* interstitial C near the interface of SiO2 with the ±c faces of 4H-SiC, 4.5 Å into the amorphous SiO2 from interface 2, the C face, (000-1), of 4H-SiC against SiO2, bonded to 1 O + 1 Si at charge +2, bonded to 1 O + 2 Si at charge -2: HISS (remark: one site in one model; includes a wider rearrangement of the stack; its rebonding leaves an atom further out short of a bond; involves a charge that breaks a bond of the interface's own; not converged with the cell's size; the same calculation in HSE06 missed its lab check) U_eff = E(q+1) + E(q−1) − 2E(q) at q = 0 2.59 eV, U_eff = E(q+1) + E(q−1) − 2E(q) at q = -1 1.21 eV
* adsorbed CH3CHI on Ru(0001) with preadsorbed CO at 9.8 per nm², 1.02 nm² cell: r2SCAN+rVV10//rev-vdW-DF2 (remark: the same calculation in rev-vdW-DF2 missed its lab check on clean surfaces; an adsorbed state may be short-lived) E_f [CH4(g)/HI(g)/H2(g) reference] 1.14 eV, E_ads − E_ads(clean surface), positive if weaker -0.78 eV
* aqueous Ta-O scission with HF as the etching species (TaO(OH)2-OTaO(OH)2 cluster for Ta2O5), 6 further explicit waters, etchant at 1 mol/L, a path on which the metal first binds the new group: ωB97M-V/SMD//B3LYP-D4 (remark: this method missed its lab check; includes the metal's uptake of water; the metal may hold too few waters; forms with a further bridge, which can be much lower, were left out) ΔGRC relative to isolated reactants (T = 25 °C) -109.5 kJ/mol, Gibbs energy change at 25 °C on going from the separated reactants to transition state 1 (Ta-F formation accompanied by 2 H transfers) -76.7 kJ/mol, G_rel of the 1st intermediate (intact bond, new metal-bound group other than H2O, T = 25 °C, referenced to separated reactants) -144.4 kJ/mol, ΔG‡(TS2, H transfer) measured from the separated reactants at 25 °C -100.4 kJ/mol, Gibbs free energy of the second intermediate (bond intact, new non-water ligand on the metal) relative to the separated reactants at 25 °C -123.5 kJ/mol, free energy at 25 °C of the third activated complex (cleavage of the Ta-O bond) with the separated reactants taken as zero -81.8 kJ/mol
* reaction HCOOH* + Cl* → HCOO* + HCl* on Rh(211) precovered with 5.6 Cl per nm², 1.07 nm² cell: harmonic transition-state theory on r2SCAN+rVV10//rev-vdW-DF2 (remark: the same calculation in rev-vdW-DF2 missed its lab check on clean surfaces' barriers; the saddle has no imaginary mode on a rigid slab; the slab's lower magnetic state isn't used) 200 °C forward rate constant per site at unit coverages, log10(k/s⁻¹) 6.3, 300 °C forward rate constant per site at unit coverages, log10(k/s⁻¹) 7.2, 400 °C forward rate constant per site at unit coverages, log10(k/s⁻¹) 7.9, 300 °C reverse rate constant per site at unit coverages, log10(k/s⁻¹) 9.8
* monoclinic HfO2 (space group P21/c), Lu on Hf's site next to Si on Hf's site, charge 0, spin 1/2, about C1 symmetry, nucleus: O with 3 Hf at 2.11 to 2.16 Å and 1 O at 2.12 Å, with the most spin: r2SCAN on HSE06 geometries (remark: a lower, rearranged state exists) CQ(¹⁷O) -6.39 MHz, spin density integrated over the atom's Voronoi cell 0.470 electrons
* CH3CC adsorbed on Al/Cu-terminated θ-CuAl2(101): optB88-vdW//rev-vdW-DF2 (remark: the same calculation in rev-vdW-DF2 missed its lab check) E_f (vs. CH4(g), H2(g)) 3.80 eV
* elementary step CHCC* → CCC* + H* on the Al/Cu-terminated η2-CuAl(001) surface, with cell axes ordered b < c < a: harmonic transition-state theory on r2SCAN+rVV10//rev-vdW-DF2 (remark: the same calculation in rev-vdW-DF2 missed its lab check on barriers) log10(kf/s⁻¹) at 200 °C -9.9, log10(kf/s⁻¹) at 300 °C -5.8, log10(kf/s⁻¹) at 400 °C -2.9, 300 °C reverse rate constant per site at unit coverages, log10(k/s⁻¹) 6.1
* uncovered (111) face of CoSi2 with a terminal silicon–cobalt–silicon trilayer, C atom (bonded to 3 H and C; one of 3 alike) of intact adsorbed tBuOH, coverage 0.91 per nm²: PBEsol ΔSCF on r2SCAN+rVV10 geometries (remark: not checked against measurements; the hole is probably overscreened in this small cell) core-level C 1s binding-energy shift (relative to C bonded to 3 H and C in gaseous tBuOH, after adding the adsorbate-free surface's work function) -0.20 eV